First-principles data

crystal  symmetry  functional  remark  magnetic moment [μB per atom]
Na₂TlGdCl₆  P2₁  r2SCAN  the magnetic order is undecided  0.70
Nb₅Co  Cmmm  r2SCAN  -  0.00
Bi₂S₆O₂₁  P1̄  r2SCAN  -  0.00
Cd₂₄Zn₇NiO₃₂  Cm  r2SCAN  the magnetic order is undecided  0.04
Sn5SbTe4  I4/mmm  r²SCAN+rVV10  -  0.00
CoBe₃  P4/mmm  r2SCAN  -  0.00
PbSe₂ (lead diselenide)  P3̄m1  r²SCAN+rVV10  -  0.00
InRe4C14O14I3  C2/c  r²SCAN+rVV10  -  0.00
Ag8Al3  C2/m  r2SCAN  -  0.00
fcc ruthenium  -  r2SCAN  -  0.00
Sm₃ThAs₄  Cmmm  r²SCAN+rVV10  4f moments left out  0.00
CaCo₂As₂  I4/mmm  r2SCAN  -  0.33
Ca₃SnSi₂O₉  P2₁/c  HSE06  -  0.00
PbSbO₂Cl  Cmcm  r²SCAN+rVV10  -  0.00
Y₁₆CuRu₁₅O₄₈  P1̄  r2SCAN  the magnetic order is undecided  0.21
Cu₂ScTe₃  C2/m  r²SCAN+rVV10  -  0.00
Cd2Si2SbAs3  C2  r²SCAN+rVV10  -  0.00
Ti₇AgAl₂₄  P4/mmm  r2SCAN  -  0.00
EuPd₃B  Pm3̄m  r²SCAN+rVV10  -  0.00
Mn₂GeC  P6₃/mmc  r²SCAN+rVV10  -  0.00
Zr2NiGa3  Cm  r2SCAN  -  0.00
Zn2SiSe4  I-42m  r2SCAN  -  0.00
KAu₃In₄  Pnma  r2SCAN  -  0.00
Ni2SbSe2  P63/mmc  r²SCAN+rVV10  -  0.00